Calculated properties

Formula  Space group  System  Functional  D(E) averaged from about 0.4 eV below to about 0.4 eV above E_F [states/eV per atom]
As2Te5  #12  neutral arsenic on the tellurium site (2-fold site), 35-atom cell  rVV10  0.282
Ba2Cu3O5  #12  zinc dopant on a copper site (4-fold site), 1 in 15  r2SCAN  0.280